Calculated properties

1. Ge4Se3Te (Pm), neutral Se vacancy (site 1 of 3), 32-atom cell: hybrid DFT (HSE06) calculated widest band gap in the vicinity of the Fermi level 0.661 eV, calculated HOMO-LUMO gap 0.661 eV
2. SrH4O2Cl2 (#15), point defect Se(Cl), substitution level 1/8: rVV10 calculated widest band gap in the vicinity of the Fermi level 3.077 eV, calculated HOMO-LUMO gap 0.451 eV